Computed values

[r2SCAN with HSE06 band edges] ordered AgIn0.5Al0.5O2 in P-3m1, trigonal, Al-site Si (Si(Al)), at the chemical potentials of the host's decomposition phases: defect formation energy at mid-gap = 1.65 eV
[r2SCAN+rVV10 with HSE06 band edges] ZnSnSbAs in Cc, C on As's site: acceptor ionization energy (-/0) = 0.01 eV, trap depth Ec − Et (-/0) = 0.50 eV
[r2SCAN] Pd8Co in I4/mmm, tetragonal, (110) surface, terminated by 3 Pd, with CoPd2 beneath: surface relaxation Δz of the outer Pd atoms (relative to the slab center, outward positive) = -0.04 Å
[r2SCAN] Mo2MgO7 in P2_1/c, monoclinic, (11-2) surface, terminated by O (out of 3 O), with O (out of MoO2), a half-occupied layer of O, O, MoO (out of MoO2), MoO, 2 O (out of 3 O) and MgO beneath: surface relaxation Δz of the outer O atoms (relative to the slab center, outward positive) = -0.05 Å
[r2SCAN+rVV10 with HSE06 band edges] ordered Mg0.5Cd0.5Se in P-4m2, tetragonal, Se-site F (F(Se)), under the most favorable growth conditions for the defect (remark: further charges may be stable): defect formation energy at mid-gap = 1.17 eV
[r2SCAN+rVV10 with HSE06 band edges] AsS2 in P2_1, monoclinic, S-site F (F(S)), at (0.32, 0.51, 0.44) on Wyckoff site 2a, growth optimized to form this defect (remark: further charges may be stable): charge-state +1 formation energy (EF at the VB maximum) = 0.08 eV, charge-state 0 formation energy (EF at the VB maximum) = 1.39 eV, charge-state -1 formation energy (EF at the VB maximum) = 2.64 eV
[HSE06] CuYS2 in Pnma, orthorhombic, interstitial Y (Y(i)): trap level Et − Ev (2+/3+) = 1.54 eV, trap depth Ec − Et (2+/3+) = 1.13 eV, trap level Et − Ev (+/2+) = 2.05 eV, trap depth Ec − Et (+/2+) = 0.62 eV
[r2SCAN] NiCo5 in P-62m, hexagonal, (10-11) surface, terminated by a half-occupied layer of Co, with Co, Co and Ni beneath: local magnetic moment of the topmost Co atoms = 2.10 Bohr magnetons, local magnetic moment of the topmost Ni atoms = 0.81 Bohr magnetons
[r2SCAN] CuAu-I ordered In0.5Ga0.5As, interstitial H atom adjacent to As-site C (H(i)–C(As)), ordered alloy structure: pair binding energy (> 0 is attractive) for C(As)^{-} + H(i)^{+} ⇌ (C(As)-H(i))^{0} = 1.41 eV
[r2SCAN+rVV10] Bi2BaS4 in Cmcm, orthorhombic, (100) surface, Bi2BaS4-terminated, with Bi2BaS4 beneath: surface relaxation Δz of the outer Ba atoms (relative to the slab center, outward positive) = 0.24 Å, surface relaxation Δz of the outer Bi atoms (relative to the slab center, outward positive) = -0.19 Å
[r2SCAN with HSE06 band edges] RbMoO6I in Pna2_1, orthorhombic, O-site S (S(O)), Wyckoff position 4a at (0.22, 0.39, 0.68), chemical potentials set by the host's decomposition phases (remark: further charges may be stable): charge-state +3 formation energy (EF at the VB maximum) = 3.45 eV, charge-state +2 formation energy (EF at the VB maximum) = 5.48 eV, charge-state +1 formation energy (EF at the VB maximum) = 7.50 eV, charge-state 0 formation energy (EF at the VB maximum) = 8.59 eV
[r2SCAN with HSE06 band edges] ZrO2 in Pca2_1, orthorhombic, Zr-site Ce (Ce(Zr)) (remark: further charges may be stable): unpaired-spin count for q = 0 = 0.00, unpaired-spin count for q = -1 = 1
[r2SCAN with HSE06 band edges] VMgAgO4 in Pnma, orthorhombic, vanadium-site Si (Si(V)) (remark: further charges may be stable): unpaired-spin count for q = 0 = 1, unpaired-spin count for q = -1 = 0.00
[HSE06] RuPSe in P2_1/c, monoclinic, Se-site O (O(Se)) (remark: further charges may be stable): trap level Et − Ev (0/2+) = 0.20 eV, trap depth Ec − Et (0/2+) = 0.62 eV, acceptor ionization energy (-/0) = 0.35 eV, trap depth Ec − Et (-/0) = 0.47 eV, trap level Et − Ev (2-/-) = 0.62 eV, trap depth Ec − Et (2-/-) = 0.20 eV
[r2SCAN] AlY3N in Pm-3m, cubic, (110) surface, terminated by a half-occupied layer of Y, with YAlN beneath: half the trace of the surface stress tensor (tensile positive) = 1.6 N/m
[HSE06] YF3 in P63/m, F vacancy: trap level Et − Ev (0/+) = 7.49 eV, donor ionization energy (0/+) = 2.94 eV, acceptor ionization energy (-/0) = 8.50 eV, trap depth Ec − Et (-/0) = 1.93 eV
[r2SCAN with HSE06 band edges] Dy2O3 in Ia-3, cubic, Dy-site Cr (Cr(Dy)), at (0, 0, 0) on Wyckoff site 8a, growth optimized to form this defect: charge-state -3 formation energy (EF at the VB maximum) = 17.43 eV
[PBE0] monoclinic HfO2 in P21/c, C on O's site next to Ca on Hf's site: metastable trap level Et − Ev (2-/-) = 4.16 eV, metastable trap level Et − Ev (3-/2-) = 4.12 eV
[r2SCAN] Ti6Si2B in P-62m, hexagonal, (10-10) surface, Ti-terminated, with Si beneath: E_vac − EF = 4.04 eV
[HSE06] MgP2O6 in C2/c, monoclinic, (100) surface, terminated by 2 O, with P and O beneath, from the bulk band edges: electron affinity = 4.29 eV
[r2SCAN with HSE06 band edges] WIn6O12 in R-3, rhombohedral, In-site Mg (Mg(In)): unpaired-spin count for q = +2 = 1, unpaired-spin count for q = +1 = 0.00, unpaired-spin count for q = -1 = 0.00
[r2SCAN] Ga6NiCe in P4/mmm, tetragonal, (001) surface, terminated by a half-occupied layer of Ce, with Ga beneath: E_vac − EF = 3.38 eV
[r2SCAN] strontium vanadate fluorapatite (V3Sr5O12F), neutral F vacancy (Vac(F)), F-rich limit: defect formation enthalpy ΔHf = 6.39 eV
[r2SCAN with HSE06 band edges] Li3BN2 in P2_1/c, monoclinic, B vacancy (V(B)): acceptor ionization energy (-/0) = 2.92 eV, trap depth Ec − Et (-/0) = 1.79 eV, trap level Et − Ev (3-/-) = 3.25 eV, trap depth Ec − Et (3-/-) = 1.46 eV